DFT results

compound & space group & system & theory & remark & result \\
\hline
2H-aluminium nitride & - & As-vacancy pair (As$_{\mathrm{N}}$–Vac$_{\mathrm{N}}$), at the energy minimum of the migration path & DFT (PBEsol) & a rival form or path lies close; not checked against measurements & relaxation volume in charge state +1 with the Fermi level at the valence band maximum 15.6 Å3; ΔV$_{rel}$ (q = +1, E$_F$ = E$_C$) 22.2 Å3 \\
hcp elemental ruthenium & - & Ag on a lattice site & RPBE & the same calculation in PBEsol missed its lab check & Ω$_{rel}$ 3.4 Å3; rate of change of formation energy with (001) in-plane biaxial tensile strain -70 meV/%; ∂E$_{form}$/∂ε for [100] uniaxial loading with free lateral relaxation, tensile strain positive -26 meV/% \\
hexagonal lanthanum(III) oxide & - & La-site Co, lowest-energy configuration for each charge state & DFT (r2SCAN) & not checked against measurements & relaxation volume in charge state -2 with the Fermi level at the valence band maximum 3.6 Å3; ΔV$_{rel}$ (q = -2, E$_F$ = E$_C$) 3.0 Å3 \\
AuAl2 & Fm-3m & C on Au's site & DFT (r2SCAN) & another form has nearly the same energy & Ω$_{rel}$ (supercell size: 192 sites) -15.4 Å3; shortest defect–Al distance 2.18 Å; off-center displacement of the C defect atom 0.43 Å; Bader charge on the C point-defect atom -2.86 e \\